r2SCAN+rVV10 run on non-crystalline Si3N4 with 4.3 surface NH2 and 4.3 surface NH per square nanometer, reaction [CH3O3S]* + Ru(tmm)(CO)3 → [CH3O3S]Ru(tmm)(CO)2* + CO (Ru(tmm)(CO)3 = tricarbonyl(trimethylenemethane)ruthenium) at a full inhibitor layer of methanesulfonic acid (bound by MeSO3H + NH2* → CH3SO3* + NH3; 3.4 per nm²), less one molecule per cell,, surface cell area 1.16 nm² (remark: not checked against measurements; an unconfirmed saddle; its edge-sharing tetrahedra may be unusually reactive; one patch of a glass that a learned potential made; the slab has a lower form) finished: energy of the transition state with respect to the separated reactants = 1.27 eV, reaction barrier from the adsorbed state = 1.94 eV
RPBE//r2SCAN+rVV10 run on clean Mo(110) surface, reaction Mo(MeCp)(CO)2(NO) → O* + C8H7MoNO2* (Mo(MeCp)(CO)2(NO) = dicarbonyl(methylcyclopentadienyl)(nitrosyl)molybdenum), surface cell area 1.12 nm² (remark: r2SCAN+rVV10 missed its lab check on barriers) finished: energy of the transition state with respect to the separated reactants = -3.42 eV
rev-vdW-DF2//r2SCAN+rVV10 run on a-Ta2O5 with a surface OH coverage of 4.7 per nm², reaction [C4H12NSi]* + Ru(tmm)(CO)3 → [C4H12NSi]Ru(tmm)(CO)2* + CO (Ru(tmm)(CO)3 = tricarbonyl(trimethylenemethane)ruthenium) at a full inhibitor layer of bis(dimethylamino)dimethylsilane (bound by SiMe2(NMe2)2 + H* → SiC4H12N* + C2H7N; 3.1 per nm²), less one molecule per cell,, surface cell area 1.27 nm² (remark: not checked against measurements; an unconfirmed saddle; one patch of a glass that a learned potential made; the slab has a lower form) finished: energy of the transition state with respect to the separated reactants = 1.49 eV, reaction barrier from the adsorbed state = 1.90 eV
rev-vdW-DF2//r2SCAN+rVV10 run on amorphous SiO2 with a methylated surface, used as a model of SiOCH, having 2.8 Si-CH3 and 1.4 OH per square nanometer, reaction O-[C3H9Si]* + MoCl5 → O-MoCl4* + [C3H9Si]Cl at a full inhibitor layer of (dimethylamino)trimethylsilane (bound by SiMe3(NMe2) + H* → SiC3H9* + C2H7N; 0.7 per nm²), surface cell area 1.45 nm² (remark: not checked against measurements; one patch of a glass that a learned potential made; the slab may have a lower form) finished: energy of the transition state with respect to the separated reactants = 1.38 eV, reaction barrier from the adsorbed state = 1.86 eV, reaction energy before product desorption, relative to the separated reactants = -0.49 eV, E(separated products) − E(separated reactants) = -0.06 eV
r2SCAN+rVV10 run on clean W(110) surface, reaction HfCp2Cl2 → C10H9Cl2Hf* + H* (by C-H scission; HfCp2Cl2 = dichlorobis(cyclopentadienyl)hafnium) at a full inhibitor layer of aniline (bound by aniline → C6H6N* + ½ H2; 2.0 per nm²), surface cell area 1.48 nm² (remark: not checked against measurements) finished: energy of the transition state with respect to the separated reactants = -0.48 eV, reaction barrier from the adsorbed state = 0.56 eV, shift of the transition-state energy by the inhibitor, inhibited less uninhibited surface, each at its best site = 1.85 eV, reaction energy before product desorption, relative to the separated reactants = -1.45 eV
r2SCAN+rVV10 run on bare C54-TiSi2(001), reaction Ru(chd)(CO)3 → Ru(chd)(CO)2* + CO* (with further changes of bonds; Ru(chd)(CO)3 = tricarbonyl(1,3-cyclohexadiene)ruthenium), 1.57 nm² cell (remark: this method missed its lab check on barriers; other bonds change too; the slab has a lower form) finished: energy of the transition state with respect to the separated reactants = -2.48 eV
optB88-vdW//r2SCAN+rVV10 run on clean TiN(100) surface, reaction RuCp2 → C10H9Ru* + H* (by C-H scission, with the H going to the surface's N; RuCp2 = bis(cyclopentadienyl)ruthenium) at a full inhibitor layer of butanal (bound by butanal → C4H7O* + ½ H2; 5.6 per nm²), surface cell area 1.78 nm² (remark: not checked against measurements; a spectator ligand has slipped on or left its metal; an unconfirmed saddle; the inhibitors move aside, over an unknown barrier) finished: energy of the transition state with respect to the separated reactants = 2.81 eV, reaction barrier from the adsorbed state = 3.59 eV, shift of the transition-state energy by the inhibitor, inhibited less uninhibited surface, each at its best site = 2.51 eV
r2SCAN+rVV10 run on clean Ru(0001) surface, reaction [C5H14NSi]* + Ta(NMe2)5 → NMe2* + [C5H14NSi]Ta(NMe2)4* (Ta(NMe2)5 = pentakis(dimethylamido)tantalum) at a full inhibitor layer of (dimethylamino)trimethylsilane (bound by SiMe3(NMe2) → SiC5H14N* + ½ H2; 1.9 per nm²), surface cell area 1.57 nm² (remark: not checked against measurements; from a constrained structure, not a true saddle) finished: energy of the transition state with respect to the separated reactants = 2.52 eV, reaction barrier from the adsorbed state = 3.16 eV
r2SCAN+rVV10 run on amorphous Al2O3 with 7.2 OH per nm², reaction O-H* + Mo(PhEt)2 → O-Mo(PhEt)(PhEt·H)* (Mo(PhEt)2 = bis(ethylbenzene)molybdenum) at a full inhibitor layer of acetylacetone (enol) (bound by Hacac + OH* → C5H7O2* + H2O; 3.6 per nm²), 1.11 nm² cell (remark: not checked against measurements; a higher saddle may lie on the way; one patch of a glass that a learned potential made; the slab has a lower form) finished: energy of the transition state with respect to the separated reactants = 3.89 eV, shift of the transition-state energy by the inhibitor, inhibited less uninhibited surface, each at its best site = 3.62 eV
r2SCAN+rVV10 run on unpassivated a-HfO2 slab without adsorbates, reaction MoO2Cl2 → MoO2Cl* + Cl* at a full inhibitor layer of butanethiol (bound by BuSH → C4H9S* + H*; 0.8 per nm²), surface cell area 1.19 nm² (remark: not checked against measurements; an unconfirmed saddle; one patch of a glass that a learned potential made) finished: energy of the transition state with respect to the separated reactants = -1.42 eV, reaction barrier from the adsorbed state = 1.09 eV
r2SCAN+rVV10 run on organosilicate glass (SiCOH) with CH2 as a quarter of its bridges (modelled as Si32C16O48H32), reaction Si-O + H2 → Si-H + H-O of one molecule with one Si-O bond, mean over 3 typical bonds (remark: barely checked against measurements; the glass is a bond-switching model; probably about 0.2 eV too low, to judge by coupled cluster on molecules) finished: E_TS (vs. free gas + empty glass) = 2.80 eV, barrier to reaction from the molecule's energetically most favourable state beside the bond = 2.87 eV
optB88-vdW//r2SCAN+rVV10 run on clean Cu(111) surface, reaction [C6H4S]H* + RuO4 → [C6H4S]ORuO2(OH)* at a full inhibitor layer of benzenethiol (bound by PhSH → C6H5S* + ½ H2; 5.4 per nm²), surface cell area 1.48 nm² (remark: not checked against measurements) finished: energy of the transition state with respect to the separated reactants = 0.00 eV, reaction energy before product desorption, relative to the separated reactants = -1.50 eV